GaN (11-20) [P63mc] on a SeO2 (100) [P42/mbc] substrate by r2SCAN+rVV10 => work of separation per unit area 0.687 J m⁻², closest atomic contact across the interface 1.83 Å, interface dipole -0.120 eV
SrHfO3 (010) [Pnma] on an Al2O3 (100) [C2/m] substrate by r2SCAN+rVV10 => work of separation per unit area 2.13 J m⁻², closest atomic contact across the interface 1.92 Å, interface dipole -1.07 eV
Si (110) [Fd-3m] on a Cu2GeS3 (010) [Cc] substrate by r2SCAN+rVV10 => work of separation per unit area 2.37 J m⁻², closest atomic contact across the interface 2.22 Å, interface dipole -0.108 eV
Al (111) [Fm-3m] on an AlGaN2 (100) [Pmc21] [wurtzite (11-20)] substrate by r2SCAN+rVV10 (remark: this method failed a lab check: work of separation) => work of separation per unit area 2.14 J m⁻²
P42/mnm RuO2(110) on Pm-3m NbO(110), fit 2 by r2SCAN+rVV10 => work of separation per unit area 3.52 J m⁻², closest atomic contact across the interface 1.90 Å, contact potential difference (CPD) 3.21 eV
ZnO (10-10) [P63mc] on a MoTe2 (0001) [P63/mmc] substrate by r2SCAN+rVV10 => work of separation per unit area 0.538 J m⁻², closest atomic contact across the interface 3.02 Å, interface dipole 0.512 eV
Fd-3m Si(100) on Pnnm OsP2(010), fit 3 by r2SCAN+rVV10 => work of separation per unit area 2.53 J m⁻², closest atomic contact across the interface 2.24 Å, interface dipole -0.0619 eV
NaAlF4 (010) [Cmcm] on a MgTiO3 (01-12) [R-3] substrate, fit 2 by r2SCAN+rVV10 => work of separation per unit area 0.693 J m⁻², closest atomic contact across the interface 2.16 Å, interface dipole -1.11 eV
Al2O3 (0001) [R-3c] on an InP (111)B [F-43m] substrate by r2SCAN+rVV10 => work of separation per unit area 1.14 J m⁻², closest atomic contact across the interface 2.11 Å, interface dipole 0.273 eV
Mo (110) [Im-3m] on a CaF2 (111) [Fm-3m] substrate, fit 3 by r2SCAN+rVV10 (remark: this method failed a lab check: work of separation) => work of separation per unit area 0.549 J m⁻²
LiF (100) [Fm-3m] on a Si (100) [Fd-3m] substrate by r2SCAN+rVV10 => work of separation per unit area 0.263 J m⁻², closest atomic contact across the interface 2.85 Å, interface dipole -1.06 eV
KF (100) [Fm-3m] on a Sr3SiO (010) [Pnma] substrate by r2SCAN+rVV10 => work of separation per unit area 0.537 J m⁻², closest atomic contact across the interface 2.41 Å, interface dipole -1.78 eV